compound & symmetry & system & functional & result \\
\hline
TiRu3Al2 & P-3m1 & - & optB88-vdW & DOS within ~0.2 eV of E$_{F}$ 0.625 states/eV per atom \\
tetragonal TiAgGa$_{2}$ & I$\bar{4}$m2 & - & r2SCAN & DOS within ~0.2 eV of E$_{F}$ 0.662 states/eV per atom; avg. Fermi velocity v$_{F}$ 4.497 10⁵ m/s; Hill-averaged shear modulus G$_{H}$ 44.57 GPa; E$_{VRH}$ 117.8 GPa; single-crystal elastic constant C11 164.0 GPa; single-crystal elastic constant C12 104.8 GPa \\
tetragonal RuCu$_{2}$ & I4/mmm & - & LDA & DOS within ~0.2 eV of E$_{F}$ 0.801 states/eV per atom; avg. Fermi velocity v$_{F}$ 4.253 10⁵ m/s \\
rock-salt LaS & Fm-3m & - & PBE & DOS within ~0.2 eV of E$_{F}$ 0.574 states/eV per atom; avg. Fermi velocity v$_{F}$ 7.034 10⁵ m/s; Drude plasma energy ħω_p averaged over directions 5.725 eV; directionally averaged resistivity–mean free path product 11.39 10⁻¹⁶ Ω m² \\
hexagonal TiWN$_{2}$ & P$\bar{6}$m2 & - & r2SCAN & DOS within ~0.2 eV of E$_{F}$ 0.155 states/eV per atom; avg. Fermi velocity v$_{F}$ 2.597 10⁵ m/s; Drude plasma energy ħω_p averaged over directions 1.651 eV; ω$_{p}$ (basal plane) 1.846 eV; directionally averaged resistivity–mean free path product 51.74 10⁻¹⁶ Ω m²; ρλ figure of merit for basal-plane transport 43.51 10⁻¹⁶ Ω m² \\
D022 NbAl3 & I4/mmm & - & WC & DOS within ~0.2 eV of E$_{F}$ 0.134 states/eV per atom \\
MoPt2 & Immm & - & PBEsol & DOS within ~0.2 eV of E$_{F}$ 0.595 states/eV per atom; avg. Fermi velocity v$_{F}$ 5.475 10⁵ m/s; Hill-averaged shear modulus G$_{H}$ 156.4 GPa; E$_{VRH}$ 401.2 GPa; Hill-averaged Poisson ratio 0.283; longitudinal wave speed c$_{L}$ in a polycrystal 5.340 km s⁻¹ \\
L10 AuCu & P4/mmm & +1.5% biaxial strain in the (001) plane & r2SCAN & DOS within ~0.2 eV of E$_{F}$ 0.289 states/eV per atom; avg. Fermi velocity v$_{F}$ 12.09 10⁵ m/s; Drude plasma energy ħω_p averaged over directions 8.998 eV; ω$_{p}$ (basal plane) 9.171 eV; Drude plasma frequency for light polarized along c 8.640 eV; directionally averaged resistivity–mean free path product 7.710 10⁻¹⁶ Ω m² \\